optB88-vdW//r²SCAN+rVV10 predicts that the reaction MoO2Cl2 → MoO2Cl* + Cl* on w-CoO(0001) with a bridging OH density of 5.7 × 10¹⁴ cm⁻² (Co native oxide model) (cell footprint 1.40 nm²) (remark: r2SCAN+rVV10 missed its lab check on barriers; includes a rearrangement of the surface; other bonds change too; this method nearly closes the oxide's gap) has an activation barrier (from the adsorbed state) of 0.57 eV.
DFT-r2SCAN predicts that the bcc-Mo(110)/OsAl(110) (CsCl structure) heterointerface (listed bottom to top, 4:2 surface-cell match, strain ≤ 2.6%, close-packed rows parallel) (remark: an idealized interface) has an interlayer spacing (between the lower Mo and the upper OsAl) of 2.20 Å, a shortest Mo-Al distance (between the lower Mo and the upper OsAl) of 2.77 Å and a shortest Mo-Os distance (between the lower Mo and the upper OsAl) of 2.60 Å.
r²SCAN ΔSCF on r²SCAN+rVV10 geometries predicts that a C atom (in C2H5S; bonded to 2 H, C and S) of reacted EtSH (split into C2H5S (on Co) and H (on Co)) on bare Co(0001) surface (coverage = 1.19/nm2) (remark: its lab check passed, but had no case like this; other products may be lower) has a core-level C 1s binding energy (from the Fermi level, calibrated to one measured line) of 284.90 eV.
DFT-HSE06 gives Si interstitial impurity inside a free-standing trigonal-prismatic (2H) WSe2 monolayer a most stable charge with Fermi level in mid gap of 0.00 e and an only stable charge of 0.00 e.
PBEsol on r²SCAN geometries predicts that slip by 1/3[-1-123] on (11-22) in gallium nitride (GaN) (space group P63mc, no. 186) (interlayer distance across the slip plane: 1.02 Å) (remark: not checked against measurements) has a unstable stacking fault energy (also relaxed sideways) of 3130 mJ/m².
rev-vdW-DF2 gives the decomposition CH2CC* → CHCC* + H* over Ni-terminated δ-Ni2Si(100), indexed with b < a < c (remark: this method missed its lab check) an activation barrier from the adsorbed reactant of 0.93 eV.
HSE06 on r²SCAN+rVV10 geometries gives polar orthorhombic HfO2 (space group 29) with cation-site Mg at 3.12% and compensating O vacancies on 1.56% of the O sublattice ((111) film, -1% biaxial strain, Hf31MgO63 SQS cell, homogeneous polarization switching via the tetragonal phase) (remark: not checked against measurements) a switching barrier of 63.2 meV per formula unit.
LAK predicts that strontium tin phosphide (SrSnP) (space group P4/nmm, no. 129) (r2SCAN-relaxed structure) (remark: without dispersion, so weakly bound layers or chains may lie too far apart) has a ballistic conductance per area (across the (001) plane) of 0.134 ×10¹⁵ S/m², a ballistic conductance per area (across the (100) plane) of 0.350 ×10¹⁵ S/m², a ballistic conductance per area (across the (110) plane) of 0.325 ×10¹⁵ S/m², a ballistic conductance per area (across the (101) plane) of 0.320 ×10¹⁵ S/m² and a ballistic conductance per area (across the (111) plane) of 0.311 ×10¹⁵ S/m².
harmonic transition-state theory on optB88-vdW//rev-vdW-DF2 gives H transfer from NH3* to iPr-amd* to form HiPr-amd* and NH2* on Cu(111) (HiPr-amd: N,N'-diisopropylacetamidine, iPr-amd: N,N'-diisopropylacetamidinate) (remark: the same calculation in rev-vdW-DF2 missed its lab check on barriers) a log10 of the forward rate constant in s⁻¹ (200 °C, per site at unit coverages) of 4.2, a log10 of the forward rate constant in s⁻¹ (300 °C, per site at unit coverages) of 5.4, a log10 of the forward rate constant in s⁻¹ (400 °C, per site at unit coverages) of 6.3 and a log10 of the backward rate constant in s⁻¹ (300 °C, per site at unit coverages) of 9.1.
rev-vdW-DF2 predicts that the reaction CH3CH2C(O)CCHC* → CH3CHC(O)CCHC* + H* on Mo(110) has a C-H distance in the transition state (breaking bond) of 1.45 Å, a magnitude of the transition state's imaginary frequency (rigid slab) of 814 cm-1, a net Bader charge on the adsorbate in the transition state of -2.13 e and a zero-point correction to the forward barrier of -0.14 eV.
BEEF-vdW on rescaled rev-vdW-DF2 geometries gives outward diffusion of C at the W(110) surface (1.8 C atoms/nm², from its most stable site 2.15 to 4.3 Å deep to that up to 2.15 Å deep) an overall barrier (without zero-point energy) of 1.72 eV.
harmonic transition-state theory on rev-vdW-DF2 predicts that Al(C2H5)2(acac)* decomposition to Al(C2H5)2* and acac* over Al/Ni-terminated NiAl(110) (acac: acetylacetonate) (remark: this method missed its lab check on barriers; DFT didn't follow the whole path) has a log10 of the forward rate constant in s⁻¹ (200 °C) of 1.9, a log10 of the forward rate constant in s⁻¹ (300 °C) of 4.0, a log10 of the forward rate constant in s⁻¹ (400 °C) of 5.6, a log10 of the backward rate constant in s⁻¹ (300 °C, per site at unit coverages) of 4.2 and a log10 of the reaction probability per collision from the gas (300 °C) of -7.5.
DFT-HSE06 gives interstitial Ir (Ir_i) in 4H-SiC (net spin moment: 1 μB for charge 0, 0 μB for charge -1) (remark: such values missed their lab check) an emission width at 0 K (electron capture at charge 0) of 0.34 eV and an emission width at 0 K (hole capture at charge -1) of 0.31 eV.
B2GP-PLYP-D3(BJ)//ωB97X-D3(BJ) gives gaseous CFClI (name: chlorofluoroiodomethyl radical) an adiabatic ionization energy of 7.85 eV.
DFT-r2SCAN gives an O atom (bonded to 3 Ga; 2.92 Å from the defect) at an O vacancy (charge 0; the missing O was bonded to 3 Ga; nearest metals Ga at 1.1 Å, Ga at 1.7 Å, Ga at 2.6 Å, Ga at 3.1 Å and Ga at 3.5 Å) in amorphous Ga2O3 (remark: such values missed their lab check; a learned potential made the glass) a quadrupole coupling C_Q of ¹⁷O of 6.66 MHz and a field-gradient asymmetry η of 0.32.
r²SCAN+rVV10 predicts that the band of the bend of SiH bonded to two Cl and Si (the higher in wavenumber of 2 such; one mode per cell) at the reacting site after the step SiHCl3(g) → SiHCl2* + Cl* (at two bonded surface atoms (bare Si and bare Si)) on H/Si(110) (H-capped everywhere but the reacting site) (cell covering 1.3 square nanometres) (remark: the product may have lower forms) has a harmonic wavenumber of 804 cm-1 and a harmonic wavenumber with D in place of H of 589 cm-1.
rev-vdW-DF2 predicts that a single N atom adsorbed on a suspended 2H-MoSe2 monolayer (remark: the same atoms are lower as another defect; such values missed their lab check) has a transition level above valence band (+1/0) of 0.09 eV, a transition level below conduction band (+1/0) of 1.40 eV, a transition level relative to the vacuum level (+1/0) of -5.44 eV, a transition level above valence band (0/-1) of 1.24 eV, a transition level below conduction band (0/-1) of 0.25 eV and a transition level relative to the vacuum level (0/-1) of -4.29 eV.
r²SCAN+rVV10 predicts that interstitial Cu (Cu_i) in indium aluminum arsenide (In3AlAs4) (space group P-43m, no. 215) (ordered alloy) has a Bader charge of the Cu atom (defect charge +1) of 0.26 e.
r²SCAN+rVV10 gives the reaction O-H* + Ru(tmm)(CO)3 → O-Ru(CO)3(tmm·H)* (Ru(tmm)(CO)3 = tricarbonyl(trimethylenemethane)ruthenium) at a full inhibitor layer of (dimethylamino)trimethylsilane (bound by SiMe3(NMe2) + H* → SiC3H9* + C2H7N; 2.0 per nm²), less one molecule per cell, on β-Si3N4(0001) surface terminated with 6.0 OH nm⁻² and 6.0 NH nm⁻² (cell footprint 1.50 nm²) (remark: not checked against measurements; the slab has a lower form) a transition-state energy (relative to the separated reactants) of 0.74 eV, an activation barrier (from the adsorbed state) of 1.44 eV, a shift of the transition-state energy by the inhibitor (inhibited less uninhibited surface, each at its best site) of -0.10 eV and a reaction energy (from the separated reactants to the adsorbed products) of -0.62 eV.
HSE06 on r²SCAN+rVV10 geometries predicts that a free-standing (010) slab of monoclinic (P21/c) HfO2 with 6 cation layers (26 Å² surface cell, 2 NH3 added to each of the top and bottom faces) (remark: not checked against measurements; sensitive to the arrangement of H) has a magnitude of the difference between its faces' vacuum levels of 0.01 eV and a change in ionisation energy from the bare film (from the bulk band edge, mean of both faces) of -3.65 eV.
r²SCAN-D4//PBE0-D3(BJ) gives the gas-phase reaction Cr(CO)5 → Cr(CO)4 + CO (remark: this method missed its lab check) a bond dissociation enthalpy at 298 K of 180.7 kJ/mol.
PBEsol on r²SCAN geometries predicts that the recoil ejection of F from the surface of Si0.5Ge0.5(100)-(2×1), with one H on each dimer atom, then modified (H replaced by F: 1.6 per nm²) (kick along the outward normal to the F atom, which has 1 F-Si bond to the surface and is outermost, 1.22 nm² cell at 0 K) (remark: not checked against measurements) has a frozen-atom removal energy (to take neutral F far away with every atom frozen) of 6.21 eV.
DFT (LDA) gives polar orthorhombic Hf0.5Zr0.5O2 (space group 29) with cation-site Ga at 6.25% and compensating O vacancies on 1.56% of the O sublattice ((001)-oriented film at -2% epitaxial strain, biaxial, one Hf15Zr15Ga2O63 special quasirandom structure, uniform switching through the Pbcm phase, oxygen ions passing through the cation planes) (remark: not checked against measurements) a switching barrier of 120.2 meV per formula unit, an energy of the reversed state relative to the start, with the dopants left in place of 9.2 meV per formula unit and a spontaneous polarization (half the charge switched along c) of 70.8 μC/cm².
RPBE//r²SCAN+rVV10 predicts that the reaction In* + BCl3(g) → [1 B in In's place]* + InCl3(g) at a top In atom (originally bonded to 5 O) on clean In2O3(111) slab with the bixbyite structure (simulation cell with a 1.78 nm² cross-section parallel to the surface) (remark: not checked against measurements) has a reaction energy of the conversion of -0.33 eV.